1. Co3NiGeSi3 (space group Amm2): GGA-PBEsol (remark: doubtful: the cell and its end members may not have kept one structure) formation energy referenced to the Amm2 phases of Ni4GeSi3 and Co4GeSi3 -11.72 meV atom⁻¹